Calculated properties

formula & space group & functional & result \\
\hline
KGaAl2SnP4 & P63mc & r2SCAN+rVV10 & net magnetization 0.00 μB per atom \\
titanium beryllium carbide Ti$_2$Be$_2$C$_3$ & R$\bar{3}$m & r²SCAN & electrical resistivity due to phonon scattering at 300 K in the direction of highest conductivity, calculated with r²SCAN 12.00 μΩ-cm; resistivity anisotropy ρ$_{max}$/ρ$_{min}$ (r2SCAN) 1.23; r2SCAN electron-phonon resistivity at 77 K in the Ziman approximation 0.43 μΩ-cm; relative temperature coefficient of the electron-phonon resistivity, d(ln ρ)/dT, at 300 K 0.556 % per K; electron transport lifetime τ$_{tr}$ at 300 K (Drude model, r2SCAN) 25.4 fs; ħω_p (r²SCAN) 3.88 eV \\